Computed values

## TaSnSe4 [P2/m], sheet, 1 layer
LDA results
mean density of states in a window of roughly ±0.2 eV centred on EF: 0.438 states/eV per atom

## AgCuAl2 [Imm2, no. 44], (100)-oriented surface, 8.7 Å film
PBE+D4 results
mean density of states in a window of roughly ±0.2 eV centred on EF: 0.402 states/eV per atom

## HfNi2Sb [P6_3/mmc, no. 194], (10-10)-oriented surface, 11.0 Å film
PBE results
mean density of states in a window of roughly ±0.2 eV centred on EF: 0.656 states/eV per atom

## gold [Fm-3m, no. 225], (111)-oriented surface, 14.1 Å film
PBEsol+D3(BJ) results
mean density of states in a window of roughly ±0.2 eV centred on EF: 0.293 states/eV per atom

## Ta2WN3, (10-10) film, about 9 Å thick (on the ordered crystal's own axes), with As for the outermost N
PBE results
mean density of states in a window of roughly ±0.2 eV centred on EF: 0.417 states/eV per atom

## ScNb [P-6m2, no. 187], (11-20)-oriented surface, 6.1 Å film
PBE results
mean density of states in a window of roughly ±0.2 eV centred on EF: 1.538 states/eV per atom

## NbW2Si6 [Fmmm, no. 69], (001)-oriented surface, 13.7 Å film
PBEsol results
mean density of states in a window of roughly ±0.2 eV centred on EF: 0.488 states/eV per atom

## CrVP2 [Imm2, no. 44], (010)-oriented surface, 4.7 Å film
LDA results
remark: doubtful
mean density of states in a window of roughly ±0.2 eV centred on EF: 1.275 states/eV per atom

## WMoSi4 [C2/m], (100) surface, 15.6 Å film
LDA results
mean density of states in a window of roughly ±0.2 eV centred on EF: 0.309 states/eV per atom

## Li4RhH4 [I4/m, no. 87], (001)-oriented surface, 4.1 Å film
r2SCAN results
mean density of states in a window of roughly ±0.2 eV centred on EF: 0.237 states/eV per atom

## CsCl-type RhIn
PBEsol results
mean density of states in a window of roughly ±0.2 eV centred on EF: 0.552 states/eV per atom
average Fermi velocity: 3.834 10⁵ m/s

## Cd, (001) film, about 11 Å thick, with Ag for the outermost Cd
vdW-DF2 results
mean density of states in a window of roughly ±0.2 eV centred on EF: 0.351 states/eV per atom

## MoCo2B4, (001) film, about 12 Å thick, with Mn for the outermost Co
PBEsol results
mean density of states in a window of roughly ±0.2 eV centred on EF: 0.426 states/eV per atom
spin polarization around the Fermi energy: 5.39 %
maximum local spin moment: 0.957 μ_B

## ordered BiTe0.5Se0.5 [R-3m, no. 166], (11-20)-oriented surface, 9.4 Å film
PBEsol results
mean density of states in a window of roughly ±0.2 eV centred on EF: 0.541 states/eV per atom

## MnP-type nickel monosilicide
PBE results
mean density of states in a window of roughly ±0.2 eV centred on EF: 0.287 states/eV per atom

## TaNbAsP [Imm2]
PBE results
mean density of states in a window of roughly ±0.2 eV centred on EF: 0.161 states/eV per atom
average Fermi velocity: 3.524 10⁵ m/s

## L12 ZnPt3 [Pm-3m, no. 221], (111)-oriented surface, 9.1 Å film
PBE results
mean density of states in a window of roughly ±0.2 eV centred on EF: 1.040 states/eV per atom

## TaMoC2 [P-6m2, no. 187], (11-20)-oriented surface, 7.4 Å film
PBEsol results
mean density of states in a window of roughly ±0.2 eV centred on EF: 0.602 states/eV per atom

## ordered W0.25Mo0.75 [R-3m, no. 166]
PBE results
mean density of states in a window of roughly ±0.2 eV centred on EF: 0.583 states/eV per atom
average Fermi velocity: 7.391 10⁵ m/s

## PtSeTe [P3m1, no. 156]
PW91 results
mean density of states in a window of roughly ±0.2 eV centred on EF: 0.329 states/eV per atom

## lacunar spinel V4GaS8 [F-43m, no. 216], (001)-oriented surface, 14.4 Å film
r2SCAN results
mean density of states in a window of roughly ±0.2 eV centred on EF: 0.131 states/eV per atom
spin polarization around the Fermi energy: -90.19 %
maximum local spin moment: 1.454 μ_B

## B2 CoAl [Pm-3m], (110) surface, 12.0 Å film
PBEsol results
mean density of states in a window of roughly ±0.2 eV centred on EF: 0.506 states/eV per atom

## delta-TiH2 [Fm-3m], (111) surface, 7.7 Å film
PBEsol results
mean density of states in a window of roughly ±0.2 eV centred on EF: 0.755 states/eV per atom

## CaBe2Ge2 [P4/nmm, no. 129], (100)-oriented surface, 8.1 Å film
PBE results
mean density of states in a window of roughly ±0.2 eV centred on EF: 0.253 states/eV per atom

## NbSe2 [P63/mmc], sheet, 2 layers
PBE results
mean density of states in a window of roughly ±0.2 eV centred on EF: 0.862 states/eV per atom

## Cr2AlAs [P21], (100) surface, 9.3 Å film
PBEsol results
remark: doubtful
mean density of states in a window of roughly ±0.2 eV centred on EF: 0.762 states/eV per atom
spin polarization around the Fermi energy: 5.99 %
maximum local spin moment: 2.317 μ_B

## IrCo2 [P-3m1, no. 164], (11-20)-oriented surface, 6.6 Å film
PBE results
mean density of states in a window of roughly ±0.2 eV centred on EF: 1.377 states/eV per atom
spin polarization around the Fermi energy: -33.38 %
maximum local spin moment: 1.901 μ_B

## Ta2WMo2 [Fmmm, no. 69], (010)-oriented surface, 6.8 Å film
PBEsol results
mean density of states in a window of roughly ±0.2 eV centred on EF: 0.989 states/eV per atom

## VMoPt4 [C2/m, no. 12]
LDA results
mean density of states in a window of roughly ±0.2 eV centred on EF: 0.653 states/eV per atom

## NbVC [P3m1, no. 156]
LDA results
mean density of states in a window of roughly ±0.2 eV centred on EF: 0.643 states/eV per atom
average Fermi velocity: 2.293 10⁵ m/s

## L10 CuNi [P4/mmm], (110) surface, 8.7 Å film
r2SCAN results
remark: doubtful
mean density of states in a window of roughly ±0.2 eV centred on EF: 1.324 states/eV per atom

## WMo6 [R-3, no. 148]
r2SCAN results
mean density of states in a window of roughly ±0.2 eV centred on EF: 0.549 states/eV per atom